Calculated properties

Q: What does r2SCAN meta-GGA give for Ca3Sc2HfAs6 (C2/m)?
A: The E$_f$ is -1.35 eV/atom.